Simulation summary

Within r²SCAN, ZrMnGe (zirconium manganese germanide) (Pnma, No. 62) (transition: Néel) is found to have a magnetic disordering energy of 137 meV per spin, a fraction of the local moment magnitude retained in the spin-disordered state of 99 % and a pressure difference Δp (magnetically disordered minus ordered) of 0.5 GPa.
Co2Pd2Pt intermetallic (I4/mmm, No. 139) (transition: Curie) was studied in r²SCAN, where its magnetic disordering energy equals 131 meV per spin, its fraction of the local moment magnitude retained in the spin-disordered state equals 98 % and its pressure difference Δp (magnetically disordered minus ordered) equals 2.8 GPa.
Within r²SCAN, CoIr3Be4 intermetallic (Im-3m, No. 229) (transition: Néel) is found to have a magnetic disordering energy of 8 meV per spin, a fraction of the local moment magnitude retained in the spin-disordered state of 111 % and a pressure difference Δp (magnetically disordered minus ordered) of 1.2 GPa.